Relaxed structures from a DFT study of interstitial Li at the In core of the perfect 60° dislocation in InP (F-43m)

They can include metastable forms and reference structures, such as a clean host or a free molecule. Learned potentials proposed many of the starting structures, and made any amorphous part.

The defect in the dipole's cell (In288LiP288, charge +1), relaxed in r2SCAN:
577
Lattice="19.6787 -20.5315 -0.9592 23.5939 20.5315 0.4259 0 0 16.707" pbc="T T T"
P 23.916 -3.857 -0.07
In 19.049 -2.975 -0.069
In 26.317 -3.002 -0.085
P 16.71 -3.88 0.039
P 31.586 -3.599 0.047
P 21.707 -7.26 0.122
P 29.087 -7.202 0.128
In 24.11 -6.418 0.085
P 21.515 -17.534 0.214
In 23.975 -16.66 0.206
P 24.137 -14.093 0.225
In 26.583 -13.265 0.228
P 26.641 -10.676 0.189
In 21.776 -9.821 0.199
In 29.076 -9.82 0.211
In 16.908 -6.417 0.208
In 31.516 -6.257 0.172
P 11.418 -0.628 0.239
In 16.812 -16.677 0.276
P 16.95 -14.125 0.341
In 19.347 -13.241 0.265
P 19.378 -10.686 0.262
In 14.629 -9.841 0.401
P 14.552 -7.314 0.412
In 34.216 -2.894 0.412
P 12.249 -10.702 0.539
In 12.06 -3.081 0.458
In 9.827 -6.612 0.645
P 42.129 -0.465 0.593
In 37.478 0.442 0.626
P 35.002 -0.417 0.712
P 7.411 -7.328 0.77
P 9.801 -4.126 0.805
P 38.002 2.96 0.777
In 5.356 -2.932 0.935
In 33.478 4.096 0.941
In 35.87 7.318 0.894
P 33.449 6.593 1.007
P 6.038 -0.447 1.145
In 1.314 0.466 1.112
P 31.095 3.261 1.063
In 31.019 10.69 1.11
In 8.571 0.385 1.165
P 9.213 2.898 1.194
In 28.664 7.354 1.178
P 28.622 9.876 1.211
In 11.795 3.602 1.275
In 26.445 3.886 1.346
P 11.774 6.251 1.253
P 26.315 6.426 1.303
In 14.188 7.204 1.317
P 14.209 9.824 1.254
P 21.487 9.811 1.342
In 16.646 10.667 1.324
In 23.885 10.692 1.308
P 23.952 13.248 1.349
P 16.726 13.254 1.327
In 26.345 14.153 1.3
P 16.856 2.954 1.439
P 19.116 6.388 1.379
In 21.518 7.25 1.367
In 19.175 14.09 1.37
P 19.401 16.654 1.44
P 26.543 16.701 1.398
In 21.862 17.546 1.443
P 14.921 -0.557 1.463
P 24.11 2.96 1.465
In 19.261 3.823 1.467
In 17.26 0.403 1.627
P 22.162 -0.465 1.719
P 29.351 -0.443 1.741
In 24.52 0.43 1.707
In 31.438 0.93 1.857
P 20.279 -3.852 2.04
P 27.631 -3.833 2.047
In 22.657 -2.992 1.997
In 30.056 -3.002 1.999
In 15.499 -3.004 2.109
P 25.362 -7.256 2.187
In 20.486 -6.403 2.205
In 27.782 -6.414 2.195
In 20.358 -16.66 2.308
P 20.523 -14.102 2.348
In 22.94 -13.237 2.314
P 22.987 -10.671 2.29
P 30.277 -10.728 2.315
In 25.408 -9.832 2.27
P 18.109 -7.276 2.296
P 32.732 -7.16 2.295
P 17.936 -17.57 2.355
In 15.809 -13.233 2.44
In 18.191 -9.823 2.355
P 15.808 -10.696 2.477
In 13.363 -6.475 2.514
In 35.209 -6.396 2.455
P 13.22 -3.956 2.524
P 35.396 -3.814 2.508
In 11.054 -9.901 2.645
In 37.919 -2.993 2.574
P 11.016 -7.396 2.716
P 38.548 -0.482 2.716
In 41.011 0.434 2.69
In 34.03 0.691 2.824
In 6.286 -6.438 2.877
In 8.773 -3.173 2.922
In 36.95 3.923 2.878
P 6.371 -3.905 3.004
P 34.548 3.166 3.015
P 37.013 6.448 2.967
In 32.266 7.387 3.115
P 2.444 -0.428 3.194
In 4.915 0.463 3.227
In 29.918 4.057 3.199
P 32.222 9.895 3.184
P 9.523 -0.731 3.285
P 5.479 2.993 3.252
In 7.99 3.794 3.278
P 8.105 6.38 3.281
P 29.875 6.562 3.257
In 10.569 7.179 3.329
In 13.004 10.735 3.328
In 27.445 10.732 3.309
In 13.555 0.255 3.426
P 13.138 2.839 3.386
P 27.646 3.028 3.448
P 15.452 6.368 3.421
In 25.113 7.283 3.396
P 17.863 9.808 3.417
P 25.07 9.831 3.39
In 20.284 10.664 3.431
P 27.481 13.267 3.376
In 22.782 14.112 3.445
In 15.552 3.779 3.496
In 22.892 3.843 3.539
P 22.736 6.396 3.459
In 17.874 7.231 3.458
P 20.365 13.23 3.454
P 23.009 16.668 3.523
In 25.432 17.59 3.498
P 20.516 2.966 3.574
P 18.541 -0.459 3.758
P 25.766 -0.473 3.832
In 20.91 0.424 3.77
In 28.06 0.531 3.768
Li 31.01 -1.034 3.986
P 23.932 -3.85 4.111
In 19.049 -2.975 4.108
In 26.337 -2.991 4.12
P 16.71 -3.881 4.216
P 21.711 -7.257 4.3
P 29.08 -7.192 4.309
In 24.114 -6.413 4.266
P 31.559 -3.536 4.251
P 21.517 -17.533 4.39
In 23.977 -16.659 4.382
P 24.138 -14.091 4.401
In 26.585 -13.262 4.405
In 19.348 -13.24 4.442
P 19.38 -10.684 4.44
P 26.642 -10.673 4.367
In 21.778 -9.818 4.377
In 29.077 -9.816 4.391
In 16.908 -6.417 4.384
In 31.508 -6.262 4.36
P 11.418 -0.627 4.417
In 16.814 -16.677 4.451
P 16.951 -14.124 4.518
In 14.628 -9.842 4.577
P 14.552 -7.315 4.588
In 12.06 -3.08 4.635
In 34.24 -2.898 4.597
P 12.248 -10.706 4.716
In 9.827 -6.611 4.822
P 42.138 -0.467 4.765
In 37.454 0.449 4.807
P 7.411 -7.325 4.947
P 34.946 -0.399 4.895
P 9.802 -4.124 4.982
P 38.002 2.962 4.953
In 5.355 -2.932 5.112
In 33.455 4.08 5.131
In 35.867 7.313 5.071
P 33.448 6.582 5.186
P 6.036 -0.447 5.321
In 8.569 0.385 5.342
In 1.32 0.467 5.286
P 31.098 3.196 5.276
In 31.019 10.693 5.288
P 9.213 2.898 5.371
P 11.774 6.251 5.429
In 28.658 7.369 5.353
P 14.21 9.824 5.43
P 28.62 9.888 5.386
In 11.794 3.602 5.452
In 26.439 3.886 5.537
P 26.314 6.427 5.482
In 14.188 7.203 5.493
In 21.519 7.25 5.545
P 21.488 9.811 5.519
In 16.647 10.666 5.5
In 23.885 10.693 5.486
P 23.951 13.248 5.526
P 16.729 13.252 5.504
In 19.177 14.089 5.546
In 26.345 14.153 5.478
P 14.921 -0.557 5.64
P 16.857 2.954 5.615
P 24.105 2.96 5.641
In 19.261 3.823 5.644
P 19.116 6.388 5.556
P 19.405 16.652 5.617
P 26.542 16.701 5.575
In 21.866 17.545 5.62
In 17.26 0.403 5.804
P 22.161 -0.466 5.893
P 29.389 -0.403 5.889
In 24.518 0.431 5.881
P 20.281 -3.851 6.216
P 27.672 -3.807 6.244
In 22.659 -2.991 6.175
In 15.5 -3.004 6.286
In 25.412 -9.823 6.449
P 25.372 -7.246 6.366
In 20.487 -6.401 6.382
In 27.792 -6.392 6.388
In 30.108 -2.942 6.35
P 17.938 -17.569 6.53
In 20.36 -16.658 6.484
P 20.525 -14.1 6.524
In 22.943 -13.233 6.49
P 22.992 -10.667 6.467
P 30.278 -10.727 6.492
In 18.193 -9.82 6.532
P 18.11 -7.274 6.473
P 32.73 -7.157 6.477
In 31.412 0.983 6.464
In 15.814 -13.227 6.618
In 35.209 -6.397 6.629
P 15.811 -10.691 6.654
In 13.364 -6.474 6.691
P 13.22 -3.955 6.701
P 35.402 -3.817 6.693
In 11.055 -9.9 6.821
In 37.924 -2.994 6.751
P 11.017 -7.395 6.893
P 38.559 -0.484 6.876
In 41.019 0.435 6.856
In 6.285 -6.438 7.054
In 8.772 -3.173 7.099
In 34.093 0.706 7.065
In 36.972 3.937 7.058
P 37.02 6.458 7.146
P 6.371 -3.905 7.181
P 34.576 3.186 7.193
In 29.906 4.103 7.35
In 32.268 7.39 7.289
P 2.443 -0.428 7.372
In 4.915 0.463 7.405
P 5.479 2.993 7.429
P 29.868 6.596 7.435
P 32.223 9.898 7.36
P 9.521 -0.731 7.462
In 7.99 3.794 7.455
P 8.105 6.381 7.458
In 10.57 7.179 7.505
In 13.004 10.737 7.502
In 27.445 10.731 7.49
In 13.555 0.255 7.603
P 13.138 2.839 7.562
P 27.655 3.017 7.623
P 15.452 6.368 7.598
P 22.737 6.395 7.636
In 17.874 7.231 7.635
In 25.113 7.284 7.575
P 17.863 9.808 7.595
P 25.069 9.832 7.568
In 20.284 10.664 7.609
P 20.364 13.23 7.632
P 27.481 13.266 7.554
In 22.782 14.112 7.623
In 15.552 3.779 7.672
In 22.891 3.842 7.719
P 23.009 16.668 7.701
In 25.431 17.59 7.675
P 20.516 2.966 7.751
P 18.542 -0.459 7.935
In 20.912 0.423 7.947
P 25.766 -0.476 7.996
In 28.071 0.509 7.957
P 23.931 -3.849 8.288
In 19.049 -2.975 8.284
In 26.337 -2.996 8.301
In 24.115 -6.412 8.444
P 16.71 -3.881 8.392
P 26.642 -10.673 8.544
P 21.711 -7.256 8.477
P 29.089 -7.196 8.489
In 31.516 -6.243 8.55
P 31.585 -3.582 8.458
P 21.516 -17.533 8.567
In 16.82 -16.675 8.631
In 23.976 -16.659 8.559
P 24.138 -14.091 8.578
In 26.584 -13.262 8.582
In 19.35 -13.239 8.619
P 19.381 -10.683 8.616
In 21.779 -9.817 8.554
In 29.077 -9.814 8.568
In 16.908 -6.418 8.561
P 11.418 -0.628 8.592
P 16.955 -14.123 8.695
In 14.626 -9.843 8.755
P 14.552 -7.315 8.765
In 12.06 -3.08 8.811
In 34.22 -2.895 8.772
P 12.246 -10.707 8.893
P 42.132 -0.464 8.942
In 9.827 -6.612 8.999
In 37.503 0.44 8.986
P 7.411 -7.327 9.125
P 35.037 -0.428 9.08
P 38.013 2.961 9.132
P 9.801 -4.125 9.159
In 35.863 7.311 9.25
In 5.355 -2.932 9.289
In 33.45 4.076 9.301
P 31.091 3.179 9.403
P 33.444 6.578 9.361
P 6.036 -0.447 9.498
In 8.569 0.385 9.519
In 1.316 0.467 9.463
P 9.213 2.898 9.548
In 28.656 7.368 9.543
In 31.019 10.692 9.466
In 11.794 3.602 9.629
P 11.774 6.251 9.606
P 14.209 9.825 9.605
P 28.619 9.887 9.569
In 26.445 3.881 9.709
P 19.116 6.388 9.732
P 26.314 6.423 9.658
In 14.187 7.205 9.669
In 21.519 7.25 9.722
P 21.487 9.811 9.696
In 16.646 10.667 9.677
In 23.884 10.692 9.664
P 23.951 13.248 9.703
P 16.726 13.254 9.682
In 19.175 14.09 9.723
In 26.345 14.154 9.655
P 14.921 -0.557 9.816
P 16.857 2.953 9.792
P 24.109 2.958 9.817
In 19.261 3.822 9.821
P 19.404 16.654 9.797
P 26.542 16.702 9.752
In 21.864 17.547 9.798
In 17.26 0.402 9.98
P 22.166 -0.465 10.068
P 29.328 -0.423 10.062
In 24.527 0.427 10.057
In 31.44 0.848 10.349
P 20.279 -3.851 10.392
P 27.677 -3.811 10.418
In 22.658 -2.991 10.351
P 25.372 -7.248 10.543
In 15.498 -3.005 10.462
In 30.113 -2.905 10.471
P 22.991 -10.668 10.643
In 25.412 -9.824 10.625
P 18.109 -7.276 10.65
In 20.486 -6.402 10.559
In 27.793 -6.391 10.56
P 17.941 -17.569 10.71
In 20.362 -16.658 10.662
P 20.526 -14.101 10.702
In 22.943 -13.234 10.667
P 30.278 -10.73 10.668
In 18.191 -9.821 10.709
P 32.733 -7.171 10.656
In 15.811 -13.231 10.794
P 15.809 -10.694 10.831
In 35.204 -6.396 10.809
In 13.362 -6.476 10.867
P 13.219 -3.957 10.877
P 35.393 -3.815 10.869
In 37.914 -2.994 10.929
In 11.052 -9.904 10.998
In 41.024 0.434 11.044
P 11.015 -7.398 11.069
P 38.571 -0.488 11.072
In 6.285 -6.437 11.231
In 34.057 0.689 11.185
In 36.956 3.927 11.23
In 8.773 -3.173 11.275
P 37.017 6.451 11.321
P 6.371 -3.905 11.358
P 34.561 3.168 11.364
P 2.442 -0.427 11.548
In 29.919 4.043 11.515
In 32.262 7.382 11.465
P 32.22 9.891 11.537
P 9.523 -0.732 11.638
In 4.914 0.463 11.581
P 5.478 2.993 11.605
In 7.989 3.794 11.631
P 8.104 6.38 11.634
P 29.874 6.55 11.605
P 13.137 2.838 11.739
In 10.569 7.178 11.682
P 25.069 9.829 11.745
In 13.005 10.733 11.681
In 27.443 10.735 11.668
P 27.48 13.269 11.732
In 13.555 0.255 11.78
P 27.649 3.009 11.801
In 15.552 3.779 11.848
P 15.452 6.367 11.773
P 22.736 6.394 11.813
In 17.874 7.23 11.812
In 25.113 7.28 11.751
P 17.863 9.808 11.771
In 20.283 10.664 11.785
P 20.364 13.23 11.808
In 22.781 14.112 11.799
P 20.517 2.965 11.928
In 22.894 3.841 11.894
P 23.008 16.669 11.878
In 25.431 17.59 11.853
P 18.544 -0.458 12.111
In 20.915 0.423 12.122
In 28.077 0.5 12.113
P 25.763 -0.474 12.181
P 23.928 -3.852 12.463
In 19.047 -2.975 12.459
In 26.334 -2.995 12.465
In 24.113 -6.413 12.618
P 16.708 -3.881 12.569
P 31.575 -3.577 12.611
P 21.518 -17.533 12.746
In 23.976 -16.659 12.736
P 26.642 -10.674 12.72
In 21.778 -9.819 12.73
In 29.077 -9.814 12.743
P 21.71 -7.258 12.653
P 29.09 -7.197 12.663
In 16.907 -6.418 12.738
In 31.515 -6.237 12.716
In 16.813 -16.677 12.805
P 24.138 -14.091 12.755
In 26.584 -13.263 12.758
In 19.348 -13.24 12.795
P 19.379 -10.685 12.793
P 11.418 -0.628 12.77
P 16.952 -14.125 12.871
In 14.626 -9.844 12.931
P 14.551 -7.316 12.942
In 34.2 -2.891 12.944
In 12.06 -3.081 12.988
P 12.246 -10.709 13.069
P 42.141 -0.468 13.124
In 9.827 -6.612 13.176
P 34.984 -0.41 13.242
In 37.467 0.442 13.158
P 7.411 -7.327 13.301
P 9.801 -4.125 13.335
P 38.004 2.959 13.305
In 35.864 7.31 13.424
In 5.355 -2.932 13.466
In 33.456 4.073 13.474
P 33.445 6.575 13.536
In 1.321 0.467 13.642
P 31.102 3.174 13.59
In 31.018 10.691 13.64
P 6.035 -0.447 13.675
In 8.569 0.384 13.695
P 9.213 2.897 13.724
In 28.661 7.358 13.703
P 28.621 9.879 13.739
In 11.794 3.601 13.805
P 11.774 6.249 13.782
P 26.316 6.42 13.835
In 14.188 7.2 13.846
P 14.211 9.818 13.782
In 23.884 10.693 13.839
In 26.344 14.154 13.833
In 26.446 3.877 13.883
P 19.116 6.388 13.909
In 21.518 7.25 13.898
P 21.487 9.811 13.873
In 16.646 10.666 13.854
P 23.95 13.248 13.88
P 16.728 13.252 13.858
In 19.175 14.089 13.9
P 26.542 16.702 13.93
P 14.922 -0.557 13.993
P 16.857 2.954 13.969
P 24.109 2.958 13.995
In 19.262 3.822 13.997
P 19.402 16.652 13.972
In 21.862 17.545 13.974
P 22.162 -0.465 14.248
P 29.327 -0.426 14.242
In 17.262 0.403 14.157
In 24.522 0.427 14.232
In 22.652 -2.993 14.522
P 20.275 -3.853 14.568
P 27.672 -3.814 14.586
In 15.499 -3.005 14.639
In 30.108 -2.91 14.621
In 31.42 0.862 14.575
P 25.37 -7.25 14.718
In 20.484 -6.403 14.734
In 27.79 -6.394 14.73
In 20.357 -16.66 14.839
In 22.941 -13.235 14.844
P 22.99 -10.669 14.82
P 30.278 -10.732 14.843
In 25.411 -9.826 14.801
P 18.108 -7.276 14.826
P 32.735 -7.176 14.821
P 17.935 -17.57 14.885
P 20.523 -14.102 14.878
In 18.19 -9.822 14.885
In 15.81 -13.231 14.97
P 15.808 -10.695 15.007
In 13.363 -6.476 15.044
In 35.204 -6.396 14.983
P 35.39 -3.814 15.037
P 13.22 -3.956 15.054
In 37.912 -2.994 15.103
In 11.053 -9.903 15.173
P 11.016 -7.398 15.246
P 38.559 -0.486 15.236
In 41.017 0.434 15.214
In 6.285 -6.439 15.407
In 34.052 0.69 15.379
In 36.959 3.927 15.406
P 6.371 -3.906 15.535
In 8.773 -3.174 15.452
P 34.563 3.169 15.542
P 37.016 6.451 15.498
In 32.263 7.384 15.637
P 2.442 -0.427 15.728
In 29.909 4.062 15.668
P 32.221 9.892 15.712
P 9.522 -0.732 15.815
In 4.915 0.463 15.76
P 5.479 2.992 15.783
In 7.989 3.793 15.808
P 8.104 6.379 15.811
P 29.871 6.564 15.778
In 27.447 10.727 15.842
P 13.137 2.838 15.916
In 10.569 7.177 15.858
In 25.114 7.283 15.925
P 17.862 9.808 15.948
P 25.07 9.83 15.92
In 13.005 10.729 15.854
P 27.482 13.263 15.907
In 13.555 0.255 15.956
P 27.653 3.003 15.98
In 15.552 3.779 16.026
P 15.452 6.368 15.952
P 22.738 6.395 15.989
In 17.873 7.23 15.988
In 20.283 10.664 15.962
P 20.363 13.23 15.986
In 22.781 14.112 15.976
In 25.43 17.591 16.029
P 20.517 2.966 16.105
In 22.893 3.841 16.07
P 23.008 16.668 16.055
P 18.543 -0.458 16.289
In 20.913 0.424 16.3
In 28.066 0.488 16.281
P 25.756 -0.479 16.363
